orthorhombic ordered Ta1.5Nb0.5CrC3 in Pmm2 was studied in DFT (PBEsol), where its mean distance from Cr to its 6 nearest neighbours equals 2.151 Å.